{"formula": "alpha-quartz SiO2", "sg": "P3221", "case": "B on Si's site next to interstitial H, charge 0", "xc": "r2SCAN", "Bader charge of O (one atom 1.3 Å from the defect's centre) [e]": -1.48, "Bader charge of O (one atom 1.5 Å from the defect's centre) [e]": -1.61, "Bader charge of O (one atom 2.0 Å from the defect's centre) [e]": -1.61, "Bader charge of O (one atom 2.2 Å from the defect's centre) [e]": -1.60, "Bader charge of Si (one atom 2.7 Å from the defect's centre) [e]": 3.23, "Bader charge of Si (one atom 2.8 Å from the defect's centre) [e]": 3.23}
{"formula": "aluminum–bismuth neutral-atom pair in isolation", "case": "lowest-energy state found, with respect to the isolated atoms", "xc": "scalar-relativistic MP2", "remark": "not checked against measurements; lacks spin-orbit coupling, which matters here", "interaction energy (1.6 Å apart) [eV]": 11.30, "interaction energy (1.8 Å apart) [eV]": 4.029, "interaction energy (2 Å apart) [eV]": 0.637, "interaction energy (2.2 Å apart) [eV]": -0.705, "interaction energy (2.4 Å apart) [eV]": -1.305}
{"formula": "the gas-phase reaction SnHCl3 → SnCl3 + H", "xc": "CCSD(T)//PBE0-D3(BJ)", "bond dissociation enthalpy at 298 K [kJ/mol]": 296.7}
{"formula": "otherwise clean Si(001)-2×1, with one C atom just under the site", "case": "reaction H* + H* → H2(g) (recombinative desorption) at the two atoms of one dimer (Si-H and Si-H), 2.36 nm² cell", "xc": "r2SCAN+rVV10", "H-H distance at the transition state (a bond that the reaction forms) [Å]": 0.94, "Si-H distance at the transition state (a bond that the reaction breaks, shorter of two) [Å]": 1.70, "Si-H distance at the transition state (a bond that the reaction breaks, longer of two) [Å]": 2.16, "lower bound on the transition state's imaginary frequency [cm-1]": 744}